Calculated properties

Task: estimate the r2SCAN+rVV10 result for the band of the bend of SiH bonded to three Si (2 modes per cell) at the reacting site after the step N-H* + SiMe3(NMe2) → N-SiMe3* + HNMe2 on 2×1-reconstructed (100) face of silicon with each row consisting of identically oriented NH₂–Si–Si–H dimers (in-plane cell area of 1.2 nm²) (remark: the product may have lower forms).
Answer: lowest harmonic normal-mode frequency within the band 601 cm⁻¹ and upper end of the band's harmonic frequency range 620 cm⁻¹

Task: estimate the GGA-PBEsol result for the band of the C-H stretch of CH2 bonded to C and N (the 2nd highest in wavenumber of 3 such; 3 modes per cell) at the reacting site after the step Hf(NEtMe)4 → Hf(NEtMe)3* + NEtMe* on bare beta-Si₃N₄ (0001) (in-plane cell area of 1.5 nm²) (remark: such values missed their lab check in r2SCAN+rVV10; the product may have lower forms).
Answer: intensity-weighted band center in the harmonic approximation 2920 cm⁻¹

Q: What does r²SCAN give for an O atom (neighbours Zn at 2.01 Å (which has 5 O), In at 2.08 Å (5 O), In at 2.16 Å (5 O), Ga at 2.16 Å (4 O); 2.57 Å from the defect) at an O vacancy holding one H (charge +1; as H on metal; the missing O was bonded to 1 In, 2 Ga and 1 Zn; nearest metals Ga at 1.9 Å, Zn at 2.1 Å, In at 2.3 Å, Ga at 2.5 Å and Ga at 2.9 Å) in amorphous InGaZnO4 (remark: such values missed their lab check; a learned potential made the glass)?
A: The ¹⁷O quadrupolar coupling constant C_Q is -1.94 MHz and the ηQ is 0.13.

Q: What does r2SCAN-D4//ωB97X-D3(BJ) give for the vapor-phase elimination of atomic I from RuI(CO)₂ to give Ru(CO)₂ (remark: not checked against measurements)?
A: The 0 K bond dissociation energy is 2.95 eV.

Task: estimate the optB88-vdW//rev-vdW-DF2 result for the RhCl(PF₃)₂ + Si → Rh(PF₃)₂ + SiCl reaction with all species adsorbed on Rh(211) (remark: this method puts whole depositions too far uphill; a bond is so stretched that an adsorbate may be little more than its pieces).
Answer: reaction energy with each species adsorbed separately -0.23 eV

Q: What does ωB97M-V//r2SCAN+rVV10 give for the reaction [C2H2N3]* + Ru(EtCp)2 → EtCp* + [C2H2N3]Ru(EtCp) (Ru(EtCp)2 = bis(ethylcyclopentadienyl)ruthenium) at a full inhibitor layer of 1,2,4-triazole (bound by triazole + OH* → C2H2N3* + H2O; 3.4 per nm²) on amorphous SiO₂ surface bearing 4.1 OH groups per nm² (A = 1.45 nm² per cell) (remark: not checked against measurements; one patch of a glass that a learned potential made; the by-product is still bonded; the slab has a lower form)?
A: The ΔE_rxn from separated reactants to the byproduct-bound intermediate is 1.21 eV.

Task: estimate the r2SCAN+rVV10 result for monoclinic (P21/c) ZrO2 with Ga on 6.25% of the cation sites and compensating vacancies on 1.56% of the O sites (clamped to the polar phase's (001) plane at +1% biaxial strain, in its own lowest orientation, one quasi-random Zr30Ga2O63 cell).
Answer: volume per cation 34.65 Å³ and (σxx + σyy)/2 with z along the plane normal, tensile positive -3.4 GPa

Q: What does CCSD(T)//ωB97X-D3(BJ) give for the gas-phase fragmentation of Si(SiCl₃) into atomic silicon and SiCl₃ (remark: not checked against measurements)?
A: The 0 K bond dissociation energy is 2.69 eV.

Q: What does B3LYP-D4/C-PCM give for the reaction of aqueous OH⁻ with Si(SiH₃)₃-F (a cluster model of Si after halogen etching) that breaks the Si-F bond (1 further explicit water, etchant at 1 mol/L, associative path) (remark: this method missed its lab check; rough, as its top isn't a saddle; with so few waters the separated reactants lie too high, so the etchant seems too reactive)?
A: The free-energy increase ΔG at 25 °C between the two states identified by ωB97M-V as setting the barrier is 31.7 kJ/mol.

Task: estimate the ωB97X-D3(BJ) result for gaseous NFBr⁺ (singlet, cation of: bromofluoronitrogen).
Answer: harmonic vibrational wavenumber (mode 1 of 3, in increasing order) 430 cm⁻¹, harmonic vibrational wavenumber (mode 2 of 3, in increasing order) 847 cm⁻¹ and harmonic vibrational wavenumber (mode 3 of 3, in increasing order) 1209 cm⁻¹

Task: estimate the RPBE on r2SCAN+rVV10 geometries result for a shorted metal-ferroelectric-metal structure of Pca2_1 Hf₀.₅Zr₀.₅O₂(111) with Ru(0001) as top and bottom electrodes (6 cation planes thick, ordered alloy, hcp Ru strained to fit the film, abrupt single-domain model, polarization counted from cubic fluorite, with 1/2 O removed and 1/2 N added for each outermost cation at its top interface, polarized toward the top interface) (remark: not checked against measurements).
Answer: internal electric field along the film normal (positive along the polarization) -0.9 MV/cm

Q: What does r2SCAN with HSE06 band edges + a polaron self-interaction correction give for an yttrium atom occupying a hafnium lattice site (Y(Hf)) in hafnon (HfSiO₄) (remark: less sure for a partly filled d or f shell; the host's gap may be too narrow; this method missed its lab check)?
A: The charge-state transition level (0/1-) referenced to the VBM is 0.86 eV and the charge-state transition level (0/1-) under the CBM is 6.38 eV.

Task: estimate the transition-state theory on PBE0-D3(BJ) result for the gas-phase reaction MgEt2 → MgHEt + C2H4 (remark: not checked against measurements).
Answer: log10(k∞/s⁻¹) at 200 °C -2.0, log10(k∞/s⁻¹) at 300 °C 0.6 and log10(k∞/s⁻¹) at 400 °C 2.5

Q: What does GGA-PBEsol give for Ru_2 cluster on the clean TiN(100) surface (most stable configuration found, no reaction with the surface) (remark: the same calculation in r2SCAN+rVV10 missed its lab check)?
A: The per-atom dissociation energy of the supported cluster into isolated adatoms is 0.56 eV, the E_detach (one atom to an isolated adatom) is 1.13 eV, the formation energy per atom with respect to bulk metal is 2.65 eV and the per-atom atomisation energy of the adsorbed cluster into gas-phase atoms, leaving the clean slab is 5.12 eV.

Q: What does r²SCAN give for a magnesium atom occupying a gallium lattice site complexed with a fluorine interstitial defect (Mg(Ga)–Fᵢ) in alpha-GaN (charge -2, atom: F with 1 Mg at 1.88 Å, 2 Ga at 1.99 Å and 6 N at 2.34 to 2.45 Å, part of the defect)?
A: The ground-state q_Bader(F) is -0.86 e.

Q: What does r2SCAN+rVV10 on rescaled PBEsol geometries give for the Ag impurity on the (111) surface of Ni [Fm3̄m] ((557) vicinal, no reconstruction, ⟨110⟩/{100} steps, terrace width 12.0 Å, Ag–Ag separation 7.3 Å parallel to the step, energy zero: Ag_Ni in the surface layer at mid-terrace) (remark: not checked against measurements)?
A: The E_site (solute replacing Ni at the step edge) is -0.43 eV, the relative energy of the solute on a first-layer Ni lattice site at the base of the step is 0.19 eV, the site energy E_site as an adatom attached to the step edge (bulk reference for the extra host Ni atom) is -0.43 eV and the relative energy of the adatom-on-terrace configuration (additional Ni atom taken at the bulk energy per atom) is 0.17 eV.